DFT results

HSE06 run on Cs2BaTa2O7 (I4/mmm) finished: calculated minimum direct band gap = 3.97 eV, calculated band gap in the presence of spin-orbit coupling = 3.55 eV, calculated direct band gap with SOC = 3.89 eV
r2SCAN run on orthorhombic Ca7Ag3N2 (Cmmm, orthorhombic) finished: wavelength of the reflectance dip = 720 nm, reflectance at the dip = 22 %